Simulation summary

compound	symmetry	case	functional	result
Au13Cu3	Amm2	neutral Au monovacancy (site 5 of 7), 32-atom host supercell	r2SCAN meta-GGA	mean radial shift ⟨Δr⟩ of the defect's first neighbours (negative if inward) -0.065 Å; max. displacement of host atoms 0.254 Å
ordered ScAgHf0.5Zr0.5S4	C2/m	-	r2SCAN meta-GGA	E_form -1.64 eV atom⁻¹